WC predicts that B1 zinc oxide ((001)-plane biaxial strain: -1%) (remark: doubtful: it includes the strain energy of another functional's geometry) has an E(ε) − E(0) of 0.903 meV per atom.